{"compound": "gaseous SnCl3(OSiH3)", "system": "name: trichloro(siloxo)tin", "method": "binary-encounter-Bethe (BEB) theory on G0W0 levels//ωB97X-D3(BJ)", "remark": "not checked against measurements", "electron impact energy at maximum σ_ion [eV]": 70}
{"compound": "bare C54-TiSi2(001)", "system": "O atom (bonded to C and Si; one of 2 alike) of intact adsorbed Si(OEt)4, coverage 0.64 per nm²", "method": "PBEsol ΔSCF on r2SCAN+rVV10 geometries", "remark": "not checked against measurements; the thin slab distorts; the surface is metastable, as it has a lower form", "core-level O 1s binding-energy shift (relative to O bonded to C and Si in gaseous Si(OEt)4, after adding the adsorbate-free surface's work function) [eV]": -1.73}
{"compound": "the reaction AlH2(hfac)* → AlH(hfac)* + H* on Cu(111)", "system": "hfac: hexafluoroacetylacetonate", "method": "harmonic transition-state theory on r2SCAN+rVV10//rev-vdW-DF2", "remark": "the same calculation in rev-vdW-DF2 missed its lab check on barriers; the saddle is mainly another motion than the bond's breaking", "log10 of the reverse rate constant in s⁻¹ at 300 °C, per site at unit coverages": 10.6, "log10 of the reactive sticking coefficient at 300 °C": 0.0}
{"compound": "ordered GeSe0.25S0.75", "space_group": "P-1", "system": "Si substitutional on S, ordered alloy, 2i site 3-fold coordinated by Ge, average bond length 2.44 Å, elemental reservoirs", "method": "rev-vdW-DF2 with HSE06 band edges", "remark": "not checked against measurements", "ΔHf (EF = E_VBM + Eg/2) [eV]": 2.40, "favoured charge state with the Fermi energy at the middle of the band gap [e]": -2}
{"compound": "hydroxylated α-Al2O3(0001), with 15.3 bridging OH per nm²", "system": "O atom (bonded to C and In; accepting an H bond from O; one of 6 alike) of intact adsorbed In(acac)3, coverage 0.73 per nm²", "method": "r2SCAN+rVV10", "d_O-C [Å]": 1.27, "d_O-In [Å]": 2.24, "H···acceptor distance of the hydrogen bond accepted from O [Å]": 1.99, "height h above the top non-H atom of the adsorbate-free slab [Å]": 2.5}
{"compound": "indium(III) phosphide (InP)", "system": "defect pair of a C substitutional on P and a P antisite on the In site, charge 0, spin 1/2, about Cs symmetry, nucleus: P with 4 In at 2.56 to 2.57 Å, 4.33 Å from the atom with the most spin", "method": "PBEsol on HSE06 geometries", "remark": "the isotropic part lacks core polarization; in a test radical the isotropic part was over 25% off the all-electron value", "³¹P isotropic hyperfine interaction a_iso [MHz]": 90.7, "axial hyperfine parameter b of phosphorus-31 (with A∥ = a + 2b) [MHz]": 7.01}
{"compound": "amorphous In-Ga-Zn oxide (In:Ga:Zn = 1:3:2)", "system": "O atom (bonded to 1 In and 2 Ga; 3.89 Å from the defect) at an O vacancy holding one H (charge -1; as H on metal; the missing O was bonded to 2 Ga and 1 Zn; nearest metals Ga at 1.6 Å, Zn at 1.7 Å, Ga at 1.9 Å, Ga at 2.9 Å and Zn at 3.4 Å)", "method": "DFT (r2SCAN)", "remark": "such values missed their lab check; a learned potential made the glass; it may ionize in a larger cell; metals trap two of the electrons, and in HSE06 such forms are almost never as stable as charge +1", "oxygen-17 quadrupolar coupling C_Q [MHz]": -3.59, "ηQ": 0.21}
{"compound": "cubic Y2O3", "space_group": "Ia-3", "system": "Ge on Y's site next to interstitial O, charge +2, spin 1/2, on the Y site with 6 O at a mean 2.28 Å, about C1 symmetry", "method": "hybrid DFT (HSE06)", "total spin population on the Ge atoms [electrons]": 0.00, "total spin population on the O atoms [electrons]": 1.03, "total spin population on the Y atoms [electrons]": -0.02}
{"compound": "isolated Ta adatom at the B-type step (triangular microfacet) on Ru(0001)", "method": "transition-state theory on RPBE with PBEsol's prefactor", "remark": "the same calculation in r2SCAN+rVV10 missed its lab check on barriers", "rate constant k(25 °C) per path for hops along the step's lower edge [s⁻¹]": 31, "rate constant k(100 °C) per path for hops along the step's lower edge [s⁻¹]": 4500, "rate constant k(250 °C) per path for hops along the step's lower edge [s⁻¹]": 1.3e+06, "rate constant k(400 °C) per path for hops along the step's lower edge [s⁻¹]": 3e+07}
{"compound": "low quartz (silicon dioxide)", "system": "defect pair of a Zr substitutional on Si and a vacancy on the O sublattice, ground-state configuration in each charge state", "method": "hybrid DFT (HSE06)", "remark": "not checked against measurements", "lowest eigenvalue of the elastic dipole tensor in charge state 0 (positive for lattice expansion) [eV]": -2.3, "intermediate principal elastic dipole component, charge 0 (sign convention: positive = expansive) [eV]": 4.9, "elastic dipole tensor, max. principal value (q = 0, > 0 for expansion) [eV]": 8.2}
{"compound": "pristine (10-10) surface of wurtzite ZnO", "system": "ordered monolayer of the thiol C2H6S (R-SH → RS* + H*, R = ethyl, H* on a surface anion)", "method": "r2SCAN+rVV10 on rev-vdW-DF2 geometries", "remark": "not checked against measurements; a small difference, which magnifies errors", "reaction energy per additional molecule as coverage goes from 2.98 to 3.98 nm⁻² (negative if favourable) [eV]": -1.9, "reaction energy per additional molecule as coverage goes from 3.98 to 4.47 nm⁻² (negative if favourable) [eV]": -1.6}
{"compound": "Al2O3 on As-terminated GaAs(001)", "system": "As atom (bonded to 1 Al at 2.38 Å, 1 As at 2.48 Å and 2 Ga at 2.48 to 2.53 Å; 2.5 Å from the defect's centre; 1.4 Å into the GaAs from the interface) at an As dangling bond (backed by two Ga and one As) (charge -1; 1.2 Å into the GaAs from the interface) in a stack", "method": "hybrid DFT (HSE06)", "remark": "one small model of the interface", "arsenic partial atomic charge (IAO scheme, ground state) [e]": -0.14}
{"compound": "Cl-covered Ta(110) at a coverage of 13.0 Cl atoms/nm², starting from the clean surface", "system": "reaction 1/2 Cl2(g) → Cl(surface), 0.92 nm² surface cell", "method": "rev-vdW-DF2//r2SCAN+rVV10", "remark": "r2SCAN+rVV10 missed its lab check", "mean ΔE_rxn from zero up to this coverage [eV]": -2.61, "interval-averaged reaction energy (coverage from 9.8/nm² to the current coverage) [eV]": -1.28}
{"compound": "clean W(110)", "system": "ordered monolayer of the carboxylic acid C7HF5O2 (R-COOH → RCOO* + ½ H2, R = pentafluorophenyl), coverage 2.83 molecules nm⁻², 1 per surface cell", "method": "rev-vdW-DF2", "remark": "not checked against measurements", "work function of the bare surface [eV]": 5.09}
{"compound": "monoclinic HfO2", "space_group": "P21/c", "system": "Lu on Hf's site next to Nb on Hf's site, charge +1, spin 1/2, about C1 symmetry, nucleus: Hf with 7 O at 2.06 to 2.18 Å, 2.16 Å from the atom with the most spin", "method": "hybrid DFT (HSE06)", "remark": "the isotropic part lacks core polarization", "¹⁷⁷Hf HFC principal value Aii (lowest in magnitude) [MHz]": -15.5, "principal component of A(¹⁷⁷Hf) with the second-largest magnitude [MHz]": -16.6, "¹⁷⁷Hf principal hyperfine coupling constant (largest in magnitude) [MHz]": -18.2}
{"compound": "cleavage of the In–Sb bond by HBr in water for the In(OH)2(H2O)-SbH2 cluster model of InSb", "system": "microsolvated by 3 additional H2O, c(preassociated etchant) = 1 mol/L, entering ligand first adds to the metal center", "method": "ωB97M-V/C-PCM//B3LYP-D4", "remark": "this method missed its lab check; the metal has fewer neighbors than in many solids, so may react far more easily than its film; the metal may hold too few waters; ωB97M-V's barriers on metals are below measured ones", "Δ‡G at 25 °C (greatest increase from the reactants or any preceding local minimum) [kJ mol⁻¹]": 152.9, "log10 of the Eyring rate constant per bond (s⁻¹) at 25 °C and 1 M preassociated etchant": -14.0}
{"compound": "the aqueous oxidation of the Si-Si bond of Si(OH)2-Si on an edge of a ten-atom cage cut from silicon and capped with H, as on a (100) face (a cluster model of silicon) by H2O2 with HF", "system": "3 further explicit waters, etchant at 1 mol/L, its parts already together, multistep oxidation", "method": "LC-ωPBE-D3(BJ)/SMD//B3LYP-D4", "remark": "this method missed its lab check; the change with temperature is unreliable", "log10 of the Eyring rate constant per bond (s⁻¹) at 80 °C and 1 M preassociated etchant": -4.0}
{"compound": "a-GaZnO (Ga:Zn = 2:1)", "system": "hydroxyl's O at interstitial H (charge +1)", "method": "LAK ΔSCF on r2SCAN geometries", "remark": "a learned potential made the glass; without the cell's charged background, about 0.2 eV higher per unit of positive charge; some sites include a lasting rearrangement of the glass", "mean O 1s binding energy of 32 sites minus that of all O atoms in the defect-free film [eV]": 1.39, "ΔBE(O 1s) relative to the O mean in the defect-free film (min of 32 sites) [eV]": 0.49, "O 1s binding energy minus its mean over O atoms in the defect-free film, highest of 32 sites [eV]": 2.50, "average O 1s chemical shift for oxygen bonded to 2 Ga (12 sites, relative to the mean oxygen binding energy in the defect-free film) [eV]": 1.42, "O 1s core-level binding energy shift relative to the O average in the defect-free film, averaged over the 10 sites bonded to 1 Ga and 1 Zn [eV]": 1.12, "O 1s core-level binding energy shift relative to the O average in the defect-free film, averaged over the 8 sites bonded to 1 Ga and 2 Zn [eV]": 1.75}
{"compound": "Nb at the Σ5 (210)[001] symmetric tilt grain boundary in fcc Rh", "system": "substituting for Rh 1.9 Å from the boundary plane, one solute atom per 0.81 nm²", "method": "DFT (r2SCAN)", "remark": "this method missed its lab check", "segregation energy from substitutional solution in bulk rhodium (negative when the solute is bound) [eV]": -0.10}
{"compound": "Mo(110), with half a layer of O in threefold hollows (2×1)", "system": "O atom (in C12H10Co2O6; bonded to C; one of 5 alike) of reacted dicobalt hexacarbonyl tert-butylacetylene (rearranged), coverage 0.55 per nm²", "method": "r2SCAN ΔSCF on r2SCAN+rVV10 geometries", "remark": "its lab check passed, but had no case like this; other products may be lower", "O 1s core-level binding energy relative to EF (calibrated against one experimental peak) [eV]": 532.46}
{"compound": "zinc blende GaN co-doped with 8.33% Be and 8.33% Sn on the cation sites", "system": "fully relaxed, single Ga40Be4Sn4N48 SQS", "method": "HSE06 on r2SCAN+rVV10 geometries", "remark": "this method missed its lab check", "computed bandgap energy (counting any defect levels) [eV]": 2.7}
{"compound": "intermediate of water-driven cleavage of the Ge-Si linkage of the SiGe cluster model Ge(SiH3)(OH)2-SiH3 in the aqueous phase", "system": "6 further explicit waters, in pure water, direct path with no adduct; at this point: with the bond broken and a new group on the center", "method": "B3LYP-D4/C-PCM", "Ge–Si(leaving group) distance [Å]": 4.216}
{"compound": "one Hf atom on free-standing monolayer 1H-WSe2 with a vacancy of one W and all its six Se neighbours", "method": "RPBE on r2SCAN+rVV10 geometries", "remark": "the same calculation in r2SCAN+rVV10 missed its lab check; may not be converged; includes a lasting relaxation of the sheet; the empty opening is metastable", "penetration transition-state energy vs. free atom [eV]": -8.11, "energy relative to an adatom on the pristine sheet at the transition state for passing through [eV]": -7.13}
{"compound": "gaseous CoF2(OH)", "system": "name: difluoro(hydroxo)cobalt", "method": "binary-encounter-Bethe (BEB) theory on G0W0 levels//ωB97X-D3(BJ)", "remark": "not checked against measurements", "total electron-impact ionization cross section Q_ion(200 eV) [Å²]": 7.04, "total electron-impact ionization cross section Q_ion(500 eV) [Å²]": 4.82, "total electron-impact ionization cross section Q_ion(1000 eV) [Å²]": 3.12}
{"compound": "Si4O5N2/Si(001)", "system": "Si dangling bond (backed by three Si, a model of the Pb1 centre) near the interface, 1.0 Å into the Si from interface 2, total charge 0, reaction: Si-F → bare Si + F in a nearby bond", "method": "HISS", "remark": "one path at one site in one model; the bonds that change differ from those named; may include a change elsewhere in the stack; not checked against measurements", "forward activation energy [eV]": 2.63}
{"compound": "a-GaZnO (Ga:Zn = 1:2)", "system": "Zn atom (neighbours O at 1.95, 1.95 and 2.05 Å; H at 1.75 Å; nearest metal Zn at 2.86 Å; 1.75 Å from the defect) at interstitial H (charge -1; as H on metal; nearest metals Zn at 1.7 Å, Zn at 1.8 Å, Zn at 1.9 Å, Zn at 2.6 Å and Zn at 3.3 Å)", "method": "LAK ΔSCF on r2SCAN geometries", "remark": "not checked against measurements; a learned potential made the glass; usually not the lowest form at this charge; without the cell's charged background, about 0.2 eV higher per unit of positive charge", "Zn 2p core-level binding energy shift relative to the Zn average in the defect-free film [eV]": 0.38}
{"compound": "Si-doped GaAlAs2 (P-4m2, 1.4×10²¹ cm⁻³, 6.25% of As sites substituted)", "system": "long-range-ordered alloy, regularly spaced neutral dopants, constrained to the pristine r2SCAN cell, no SO coupling", "method": "DFT (r2SCAN)", "remark": "not checked against measurements", "hole Fermi energy Ev − EF of the undoped host at equal hole density in the rigid-band approximation [eV]": 0.287, "N(EF) of the undoped host with rigid bands at the same hole concentration [per eV per cm³]": 7.6e+21}
{"compound": "SiH3SiHSiH3 on Si-terminated NiSi2(111) with 8.7 Cl atoms per nm² preadsorbed", "system": "surface cell area 1.15 nm²", "method": "rev-vdW-DF2", "remark": "this method missed its lab check on clean surfaces; the surface itself rearranges", "energy of formation from SiH4(g) and H2(g) [eV]": 0.66, "coverage-induced change in adsorption energy from the clean surface (positive if weaker) [eV]": 1.51}
{"compound": "interstitial B inside the layer in free-standing monolayer 1T-HfS2", "method": "r2SCAN+rVV10", "remark": "depends on the cell's size; a carrier spreads over the cell; not checked against measurements", "neutral formation energy referenced to α-B [eV]": 3.23}
{"compound": "cubic zinc-blende Zn0.67Mg0.33O with La substituted on 8.33% of the cation sites and 4.17% of the cation sites left vacant for charge compensation", "system": "fully relaxed, single Zn26Mg16La4O48 SQS", "method": "r2SCAN+rVV10", "average Bader charge of Mg [e]": 1.73, "average Bader charge of Zn [e]": 1.26, "average Bader charge of La [e]": 2.08, "average Bader charge of O [e]": -1.43}
{"compound": "Al(CH3)BrCl* → Al(CH3)Cl* + Br* on D0₂₃-ZrAl3(110), Al-terminated", "method": "rev-vdW-DF2", "Al-Br bond length in the transition state (breaking bond) [Å]": 3.06, "magnitude of the TS imaginary frequency with the slab atoms held fixed [cm-1]": 43, "net charge on the adsorbate at the saddle point (Bader partitioning) [e]": -1.19, "ZPE correction to the forward barrier [eV]": -0.01}
{"compound": "anatase TiO2(001) hydroxylated to 4.7 terminal OH groups/nm²", "system": "surface Ti atom (bonded to 5 O, and to N of the adsorbate; 1.6 Å below the adsorbate-free surface's top heavy atom) beside intact adsorbed trisilylamine, adsorbed at an areal density of 0.78/nm²", "method": "HSE06 ΔSCF on r2SCAN+rVV10 geometries", "remark": "its lab check passed, but had no case like this; the real surface's full reconstruction is left out; less sure for a transition metal in a compound", "Ti 2p3/2 binding energy shift relative to the substrate peak [eV]": -0.17}